compound	symmetry	case	functional	remark	result
SrCuSF	P4/nmm	(100) surface plane, 13.6 Å thick layer	r2SCAN	-	ionisation energy 3.67 eV
Fe3Al2B2	Cmmm	(110) surface plane, 14.2 Å thick layer	r2SCAN	doubtful	electron work function 4.61 eV
Ni3In	Pm-3m	Sb dopant on an In site, 1 in every 8 substituted	MACE-MPA-0 (machine-learned potential)	-	substitution energy -0.70 eV
Ni2CuAl	Pmmm	-	HSE12s	-	computed bandgap energy 0.00 eV
Co2CuSn4	R-3m	(0001) surface plane, 8.7 Å thick layer	HSE03	-	electron work function 4.16 eV
Ta6CN5	Amm2	-	r2SCAN	-	mass per unit volume 14.01 g/cm3; mean NN distance 2.084 Å; a 5.829 Å; unit-cell edge length b 9.107 Å; c-axis lattice parameter 5.213 Å; avg. distance from N to its 5 NNs 2.150 Å
Fe4Co3	R-3m	(10-11) surface plane, 10.1 Å thick layer	HSE06	-	computed bandgap energy 0.00 eV
BZrN2Cl	I-4m2	-	PBEsol	-	lowest optical phonon frequency at Γ (imaginary shown as negative) 166.7 cm⁻¹